Computed values

Cl-doped Σ3 (111)[1-10] symmetric tilt grain boundary of fcc Cu (on an Cu site in the boundary plane, one solute per 0.66 nm²) was studied in r²SCAN (remark: this method missed its lab check), where its segregation energy from a substitutional site in bulk Cu (negative if bound) equals 0.02 eV.